Y₅Ti₃N₈ [R3̄m, No. 166] / r2SCAN meta-GGA / G 145 GPa / Young's modulus 352 GPa
Hg₂CdSe₂S [Cmc2₁, No. 36] / r2SCAN+rVV10 / G 13 GPa / Young's modulus 37 GPa
NbAu [Cmme, No. 67] / r2SCAN meta-GGA / G 31 GPa / Young's modulus 87 GPa
RuNbO₄ [I4₁md, No. 109] / r2SCAN meta-GGA / G 100 GPa / Young's modulus 265 GPa
Na₂CdCl₄ [Pbam, No. 55] / r2SCAN+rVV10 / G 13 GPa / Young's modulus 35 GPa
Fe₅Ge₂ [C2/m, No. 12] / r2SCAN+rVV10 / G 58 GPa / Young's modulus 154 GPa
NaAgGa2O4 [I-4] / r2SCAN meta-GGA / G 30 GPa / Young's modulus 81 GPa
AgZn₂AlO₄ [I4̄2m, No. 121] / r2SCAN meta-GGA / G 33 GPa / Young's modulus 92 GPa
NbSe₄ [P4/mcc, No. 124] / r2SCAN meta-GGA / G 40 GPa / Young's modulus 97 GPa
Cu3Au-type MnPd₃ / r2SCAN meta-GGA / G 56 GPa / Young's modulus 150 GPa
Co₉Ge₄B₂ [I4̄2m, No. 121] / r2SCAN meta-GGA / G 94 GPa / Young's modulus 245 GPa
norrishite (K₀.₅Li₀.₅MnSi₂O₆) / r2SCAN+U / G 31 GPa / Young's modulus 82 GPa
Mn2FeSi [F-43m] / r2SCAN meta-GGA / G 100 GPa / Young's modulus 241 GPa
CaLu₂Te₄ [P2/m, No. 10] / r2SCAN+rVV10 / G 26 GPa / Young's modulus 64 GPa
Nb₃Se₂ [I4/mmm, No. 139] / r2SCAN+rVV10 / G 46 GPa / Young's modulus 116 GPa
Mg₃V₂O₈ [Cmce, No. 64] / r2SCAN+rVV10 / G 72 GPa / Young's modulus 180 GPa
YCuSeS [P3m1, No. 156] / r2SCAN meta-GGA / G 33 GPa / Young's modulus 85 GPa
ordered V₃W₁.₅Mo₀.₅ [P2₁/m, No. 11] / r2SCAN meta-GGA / G 63 GPa / Young's modulus 174 GPa
YCo₄B₄ [P4₂/nmc, No. 137] / r2SCAN meta-GGA / G 117 GPa / Young's modulus 302 GPa
FeUO₄ [Pbcn, No. 60] / r2SCAN meta-GGA / G 65 GPa / Young's modulus 173 GPa
Sc₆Sb₅Se [C2/m, No. 12] / r2SCAN meta-GGA / G 44 GPa / Young's modulus 110 GPa
RbBr4 [P1] / r2SCAN+rVV10 / G 4 GPa / Young's modulus 11 GPa
SrAlH₅ [Pbcm, No. 57] / r2SCAN meta-GGA / G 26 GPa / Young's modulus 65 GPa
Ga₂Hf₅N₃ [R3̄m, No. 166] / r2SCAN meta-GGA / G 122 GPa / Young's modulus 300 GPa